{"formula": "Pca2₁ HfO2 with Ba on 6.25% and Nb on 12.5% of the cation sites", "case": "0 GPa, one Hf26Nb4Ba2O64 quasirandom supercell, spatially uniform +P to −P switching, tetragonal pathway", "xc": "r2SCAN", "remark": "the same calculation in r2SCAN+rVV10 missed its lab check; real films switch at far lower fields", "homogeneous-switching coercive field from the path's steepest slope, forward [MV/cm]": 11.1, "intrinsic coercive field for backward switching, from the steepest slope of the energy path [MV/cm]": 12.8}
{"formula": "anatase TiO2(001) hydroxylated to 4.7 terminal OH groups/nm²", "case": "surface Ti atom (bonded to 5 O, and to F of the adsorbate; 1.6 Å below the adsorbate-free surface's top heavy atom; one of 2 alike) beside intact adsorbed ClF3, adsorption density 0.78 nm⁻²", "xc": "PBEsol ΔSCF on r2SCAN+rVV10 geometries", "remark": "its lab check passed, but had no case like this; the real surface's full reconstruction is left out; partly dissociated, with a bond stretched by over 18%; its calibration, in a metal, may not carry over; less sure for a transition metal in a compound", "Ti 2p3/2 BE (vs. E_vac of the adsorbate-free surface, one-point calibration to experiment) [eV]": 463.15}